formula, space group, case, method, remark, electron affinity [eV]
ordered Cd₀.₆Zn₀.₄S, -, "(100) slab, thickness ≈ 8 Å, indexed as {110} in the underlying cubic cell", DFT-LDA, -, 4.39
SnAs, R3m, "sheet, 1 layer", HSEsol+SOC, -, 3.98
RbAlPH, P63mc, "(11-20) surface, 4.0 Å film", WC, -, 0.98
YFeF6, Fm-3m, "(110) surface, 8.7 Å film", HISS, -, 6.60
orthorhombic HgSe, Pnma, "nanosheet, 3L", HLE16, -, 5.44
orthorhombic YbBr₂ (010) surface, Pnnm, d_slab = 10.1 Å, r2SCAN meta-GGA, 4f levels left out, 2.57
BaHfWN4, P21/m, "(110) surface, 7.9 Å film", TPSS, -, 1.79
monoclinic AsP₃, Pm, "nanosheet, 1L", r2SCAN meta-GGA, doubtful, 3.96
monoclinic Na₂HOBr (010) surface, P2₁/m, d_slab = 7.4 Å, HSE06 hybrid DFT, -, 1.75
monoclinic RhTeBr, C2/m, "nanosheet, 1L", HISS+SOC, -, 4.10
CaBi₂S₄, -, nanosheet, SG4, -, 4.76
monoclinic ordered Cd₀.₆Zn₀.₄S₀.₆Te₀.₄ (010) surface, Cm, d_slab = 6.3 Å, vdW-DF2, -, 4.40